DFT results

Calculations on an In atom (neighbours O at 2.13, 2.16, 2.18, 2.20, 2.24 and 2.42 Å; nearest metal Zn at 3.27 Å; 3.95 Å from the defect) at an O vacancy holding one H (charge 0; as H on metal; the missing O was bonded to 2 In and 1 Ga; nearest metals Ga at 1.7 Å, In at 2.6 Å, Ga at 2.9 Å, Zn at 3.2 Å and Ga at 3.5 Å) in amorphous InGaZnO4 of low density (5.53 g/cm³) with HSE06 on r²SCAN geometries (remark: not checked against measurements; a learned potential made the glass; it may ionize in a larger cell; this method's Ga and In couplings were 30 to 70% too small in two measured radicals; the isotropic part lacks core polarization; this form is never the stable one in HSE06) yield an isotropic ¹¹⁵In hyperfine coupling of 157 MHz, a principal ¹¹⁵In hyperfine value (smallest in size) of 155 MHz, a principal ¹¹⁵In hyperfine value (middle in size) of 155 MHz and a principal ¹¹⁵In hyperfine value (largest in size) of 162 MHz.